Simulation summary

At the DFT-r2SCAN level, Si on Ga's site next to Zn on Ga's site in zinc-blende GaP [F-43m] (charge 0, Cs symmetry, local vibrational mode: the highest of 3, mainly a stretch of P-Si) shows a ²⁸Si→³⁰Si isotope shift of the harmonic frequency for the defect's Si atom of -8.8 cm⁻¹.

At the DFT-r2SCAN level, the Si_Ga-Li_Ga complex in hexagonal gallium nitride (charge 0, Cs symmetry, local vibrational mode: the 8th highest of 11, mostly of atoms other than the defect's Si and Li, in a phonon gap) (remark: its lab check passed, but had no case like this) shows a Δω_harm (¹⁴N → ¹⁵N at an N site 2.29 Å from the defect Li) of -9.3 cm⁻¹.

According to DFT-r2SCAN, B_As in ZB gallium arsenide (charge -2, Td symmetry, local vibrational mode: the only one, 3-fold degenerate) has a Δω_harm (¹¹B→¹⁰B at defect B) of 26.5 cm⁻¹.

According to DFT-r2SCAN, the V_O-Al_La complex in A-lanthana (charge +2, at a 6-fold site of O, 4-fold site of O and a 4-fold site of O, C1 symmetry, local vibrational mode: the 3rd highest of 4, mainly a stretch of O-Al) (remark: its lab check passed, but had no case like this) has a ¹⁶O → ¹⁸O isotope shift of the harmonic frequency for an O atom 1.81 Å from the defect Al atom of -14.8 cm⁻¹.

At the DFT-r2SCAN level, the V_Al-N_O complex in theta-aluminum oxide (charge +4, at a 3-fold site of O, Cs symmetry, local vibrational mode: the 2nd highest of 3) (remark: its lab check passed, but had no case like this; the structure may be metastable in r2SCAN) shows an isotopic shift in harmonic frequency on replacing the defect's ¹⁴N with ¹⁵N of -33.9 cm⁻¹.